First-principles data

GeBi2Te4 in R-3m, neutral Bi_Te center (3-fold site), 28-atom cell, from the pure elements by optB88-vdW => formation energy 0.78 eV
Cu3Co4 in P3m1 by WC => density of states within about 0.4 eV of the Fermi level 0.789 states/eV per atom, spin polarisation near the Fermi level -49.79 %, largest spin moment on one atom 1.594 μB
Zn2CaAsSb in P3m1 by PBEsol => bulk modulus 58 GPa
Mo3VTe8 in Pm by PET-MAD-S 1.6 (machine-learned potential) (remark: doubtful: it includes the strain energy of another functional's geometry) => formation energy -0.31 eV/atom
WC-type NbN, (11-20)-oriented surface, 13.2 Å film by PBEsol => mean distance to the nearest neighbour 2.167 Å, distance between the film's outermost nuclei 11.56 Å, shortest distance between two atoms 2.046 Å
Bi2AgNaCl8, two-dimensional (2D) nanosheet by LAK => electron affinity 4.41 eV
ordered K0.5Na0.5GaTe2 in I422 by HSE06 => calculated band gap 1.05 eV
PbSnSi4C5Ge in Pm by PET-MAD-S 1.6 (machine-learned potential) => shear modulus (Hill average) 94.14 GPa, Young's modulus (Hill average) 231.9 GPa, highest zone-centre vibration of the computed cell 819.2 cm⁻¹, energy of mixing from Sn2Si4C5Ge and Pb2Si4C5Ge in the Pm structure -12.33 meV/atom, Poisson's ratio (Hill average) 0.232, longitudinal speed of sound in a polycrystal 6.906 km/s
WTiO4 in Pc by PBEsol => mean distance from Ti to its 7 nearest neighbours 2.051 Å
ordered TlAl0.5In0.5Se2 in I-42m, (100)-oriented surface, 8.0 Å film by PBEsol => ionization potential 5.79 eV
NbTaYLaO8 in P2 by PBE => mean distance from Ta to its 6 nearest neighbours 2.041 Å, mean distance from Nb to its 6 nearest neighbours 2.042 Å
AlF3 in Pm-3m, neutral Li_i center, 32-atom cell by r²SCAN (remark: doubtful) => net spin moment of the cell 0.391 μB, largest spin moment on one atom 0.006 μB
ordered Sn0.5Ge0.5O2 in P2_1/c by rigid-ion Morse (force field) => volume 10.0 Å³/atom
KYF4 in R-3m, (11-20) surface, 10.1 Å film by PBE0 => calculated band gap 8.94 eV
hcp Ru in P63/mmc, neutral Ru vacancy, 36-atom cell, from the pure elements by PET-OMAD-S (machine-learned potential) => formation energy 2.95 eV
HfTi2N3 in P-3m1 by AM05 (remark: doubtful: it includes the strain energy of another functional's geometry) => formation energy -2.02 eV/atom